Calculated properties

According to DFT (PBEsol), Tl₃H₂F (Immm) (under 1.5 GPa) has a mass density of 10.11 g/cm³.
According to HSE06 hybrid DFT, AuAlO₂ (Pna2₁) has a mass density of 6.824 g/cm³, an average distance from each atom to its closest neighbor of 1.845 angstrom, a lattice constant a of 5.717 angstrom, a b-axis lattice constant of 7.894 angstrom, a lattice parameter c of 5.520 angstrom and an average nearest-neighbor distance at the 4-coordinate Au site of 2.443 angstrom.
According to r2SCAN meta-GGA, L12 NbCo3 (Pm-3m) has a mass density of 9.587 g/cm³, an average distance from each atom to its closest neighbor of 2.547 angstrom, a lattice constant a of 3.602 angstrom and an average nearest-neighbor distance at the 12-coordinate Co site of 2.547 angstrom.
At the r2SCAN meta-GGA level, AgTlSTe (I2₁2₁2₁) shows a mass density of 6.522 g/cm³, an average distance from each atom to its closest neighbor of 2.630 angstrom, a lattice constant a of 6.117 angstrom, a b-axis lattice constant of 6.326 angstrom, a lattice parameter c of 12.42 angstrom and an average nearest-neighbor distance at the 4-coordinate Tl site of 2.738 angstrom.
According to r2SCAN meta-GGA, Mg₆LaTi (P4/mmm) (remark: not the ground state) has a mass density of 2.904 g/cm³, an average distance from each atom to its closest neighbor of 3.080 angstrom, a lattice constant a of 5.122 angstrom, a lattice parameter c of 7.249 angstrom and an average nearest-neighbor distance at the 8-coordinate Ti site of 3.018 angstrom.
At the DFT (PBEsol) level, ScSbS₂ (P1) shows a mass density of 3.985 g/cm³, an average distance from each atom to its closest neighbor of 2.526 angstrom, a lattice constant a of 3.820 angstrom, a b-axis lattice constant of 6.332 angstrom, a lattice parameter c of 8.022 angstrom and an average nearest-neighbor distance at the 4-coordinate Sb site of 2.813 angstrom.
At the r2SCAN meta-GGA level, ZrTi₂Cu (P4/mmm) shows a mass density of 6.052 g/cm³, an average distance from each atom to its closest neighbor of 2.764 angstrom, a lattice constant a of 3.037 angstrom, a lattice parameter c of 7.455 angstrom and an average nearest-neighbor distance at the 8-coordinate Cu site of 2.677 angstrom.
At the HSE06 hybrid DFT level, Pb2SiS4 (Ama2) shows a mass density of 5.382 g/cm³, an average distance from each atom to its closest neighbor of 2.340 angstrom, a lattice constant a of 9.724 angstrom, a b-axis lattice constant of 9.981 angstrom, a lattice parameter c of 7.258 angstrom and an average distance from the Pb site to its first coordination shell of 3.017 angstrom. When Pb2SiS4 (monoclinic, P21/c) is measured, the density is 5.44 g/cm³ (directly measured density).
At the DFT (PBEsol) level, AgAu5S2F4 (C2/m) shows a mass density of 10.16 g/cm³, an average distance from each atom to its closest neighbor of 2.257 angstrom, a lattice constant a of 5.908 angstrom, a b-axis lattice constant of 12.03 angstrom, a lattice parameter c of 5.919 angstrom and a cell angle beta (conventional cell) of 106.7 degrees.
According to HSE06+D3, SiBr₄ (I4̄3m) has a mass density of 2.615 g/cm³, an average distance from each atom to its closest neighbor of 2.189 angstrom, a lattice constant a of 7.615 angstrom and an average distance from the Br site to its first coordination shell of 2.189 angstrom. As measured, SiBr4 (phase not stated) has a density of 3.292 g/cm³ (194 K, solid).
At the HSE06 hybrid DFT level, KPH₂ (Imm2) shows a mass density of 1.440 g/cm³, an average distance from each atom to its closest neighbor of 1.793 angstrom, a lattice constant a of 4.365 angstrom, a b-axis lattice constant of 5.399 angstrom, a lattice parameter c of 7.054 angstrom and an average nearest-neighbor distance at the 12-coordinate K site of 3.245 angstrom.
According to DFT (PBEsol), ScIn2YN4 (R3m) has a mass density of 6.912 g/cm³, an average distance from each atom to its closest neighbor of 2.307 angstrom, a lattice constant a of 3.309 angstrom, a lattice parameter c of 31.88 angstrom and an average nearest-neighbor distance at the 6-coordinate Y site of 2.366 angstrom.
At the HSE06 hybrid DFT level, Ca₆Se₅ (C2/m) shows a mass density of 3.411 g/cm³, an average distance from each atom to its closest neighbor of 2.953 angstrom, a lattice constant a of 7.235 angstrom, a b-axis lattice constant of 12.53 angstrom, a lattice parameter c of 7.236 angstrom and a cell angle beta (conventional cell) of 109.5 degrees.
According to HSE06+D3, ZrCl₄ (I4̄2m) has a mass density of 2.209 g/cm³, an average distance from each atom to its closest neighbor of 2.317 angstrom, a lattice constant a of 5.645 angstrom, a lattice parameter c of 11.00 angstrom and an average nearest-neighbor distance at the 4-coordinate Zr site of 2.317 angstrom. Measurements on ZrCl4 (phase not stated) find a density of 2.8 g/cm³ (monoclinic).
At the r2SCAN meta-GGA level, KYS₂ (P3̄m1) shows a mass density of 3.035 g/cm³, an average distance from each atom to its closest neighbor of 2.883 angstrom, a lattice constant a of 4.008 angstrom, a lattice parameter c of 7.555 angstrom and an average nearest-neighbor distance at the 6-coordinate Y site of 2.766 angstrom.
At the DFT (PBEsol) level, AgZnVSO₃ (P1) shows a mass density of 4.393 g/cm³, an average distance from each atom to its closest neighbor of 1.906 angstrom, a lattice constant a of 4.985 angstrom, a b-axis lattice constant of 5.258 angstrom, an average distance between O and its 2 nearest neighbours of 1.820 angstrom and an average distance between S and its 2 nearest neighbours of 2.254 angstrom.